Computed values

[GGA-PBEsol] InGa6AlN8 in F-43m: calculated widest gap near the Fermi level = 1.451 eV, calculated gap between filled and empty levels = 1.451 eV